Simulation summary

S-adsorbed ZrN(100) (θ = 1.2 S/nm², initially adsorbate-free surface), surface unit cell of 0.84 nm² / r²SCAN+rVV10 (remark: from a provisional projection) / mean S-Zr ICOHP (added S bonded to 2 Zr): -3.98 eV / mean S-Zr bond order ICOBI (added S bonded to 2 Zr): 0.83